{"formula": "CsCl-type MnHg", "sg": "Pm-3m", "case": "neutral Mn vacancy (VMn), Mn-rich case, periodic cell with 32 atoms", "xc": "DFT (PBE)", "defect formation energy [eV]": -0.32}
{"formula": "Cu3Sn", "sg": "P63/mmc", "case": "Pb substituting for Sn, 25% Pb", "xc": "r2SCAN+D3(BJ)", "density of states within about 0.4 eV of the Fermi level [states/eV per atom]": 0.275}
{"formula": "GaAl4Sb5", "sg": "R3m", "case": "(11-20)-oriented surface, film thickness 8.7 Å", "xc": "DFT (r2SCAN)", "ionization potential [eV]": 5.02}
{"formula": "FeAs4", "sg": "C2/c", "case": "(001) surface, 8.9 Å film", "xc": "DFT (PBEsol)", "remark": "doubtful", "mean distance to the nearest neighbour [Å]": 2.296, "distance between the film's outermost nuclei [Å]": 6.868, "shortest distance between two atoms [Å]": 2.214}
{"formula": "W2B", "sg": "I4/mcm", "case": "neutral B vacancy (VB), W-rich case, periodic cell with 24 atoms", "xc": "DFT-LDA", "remark": "doubtful: it includes the strain energy of another functional's geometry", "defect formation energy [eV]": 1.28}
{"formula": "GaAlInP3", "sg": "P3m1", "case": "Zn incorporated on the Al sublattice (ZnAl), site fraction 1/4", "xc": "DFT (PBEsol)", "calculated widest gap near the Fermi level [eV]": 1.132, "calculated gap between filled and empty levels [eV]": 0.000}
{"formula": "V2MnCo", "sg": "P4/mmm", "case": "(110) surface, 8.1 Å film", "xc": "DFT (r2SCAN)", "remark": "doubtful", "work function [eV]": 4.62}
{"formula": "epsilon-Ti2N", "sg": "P42/mnm", "case": "(001)-oriented surface, film thickness 9.1 Å", "xc": "WC", "work function [eV]": 3.21}